Calculations on Ca3 La3 Pb2 (R3̄m) with SevenNet-l3i5 (machine-learned potential) yield a bulk elastic modulus of 32 GPa. With PBEsol, we obtain for a Laᵢ[0] center in La2 O3 (P3̄m1) (30-atom supercell at -1% (0001) epitaxial strain) (remark: doubtful: the moment doesn't fit the electron count, so bands are partly filled on this k-mesh) a total spin moment m_s of the cell of 0.627 μB and a largest atomic spin magnetic moment of 0.137 μB. With PBE, we obtain for a Cd_Sn center in Bi1 Cu2 Sn1 (P6̄m2) (1 of 8 replaced) an energy of substitution of 0.25 eV. As measured, GaTe (C2/m) has an ionisation energy of 4.95 eV. Calculations on a 2D slab of hexagonal GaTe (2-layer stack) with rev-vdW-DF2 yield an IP of 5.11 eV. Calculations on ordered Mg₂Sn₀.₅Si₀.₅ (P4/mmm) with PBE yield a cell volume per atom of 23.8 Å3/atom. With PBEsol, we obtain for a Se_P center in Al3 As1 P1 Sb1 (P3m1) (1 of 4 replaced) (remark: doubtful) a total spin moment m_s of the cell of 0.121 μB and a largest atomic spin magnetic moment of 0.004 μB. Calculations on Br3 Cl3 Cs1 Pt1 Rb1 (R3m) with PBE yield a cell volume per atom of 33.9 Å3/atom. Calculations on a Sn_Ga center (site 2 of 2) in defect chalcopyrite HgGa₂Se₄ (1 of 10 replaced) with PBEsol yield a lattice parameter a of 5.731 Å, a cell parameter along the c axis of 11.00 Å, an average nearest-neighbor distance at the 4-coordinate dopant site of 2.706 Å and a change in cell volume per atom of 1.229 %. With rev-vdW-DF2, we obtain for an I_Se center (site 2 of 2) in Pd1 Pt1 Se4 (P2₁/c) (1 of 16 replaced) a lattice parameter a of 5.957 Å, a unit-cell edge length b of 7.865 Å, a cell parameter along the c axis of 5.809 Å, an average nearest-neighbor distance at the 3-coordinate dopant site of 2.787 Å and a change in cell volume per atom of 1.937 %. Calculations on Ga2 K1 Zn2 (P4/nmm) with PBE yield a formation enthalpy of -0.04 eV per atom. Experiment gives Ni2 Si1 (Pnma) a work function of 4.94 eV. Calculations on a (010)-oriented surface of Ni2 Si1 (Pnma) (3.7 Å thick) with PBE yield a work function of 4.61 eV. Calculations on AuAgZn2 (Fm-3m) with BLYP yield a DOS within ~0.4 eV of E_F of 0.248 states/eV per atom.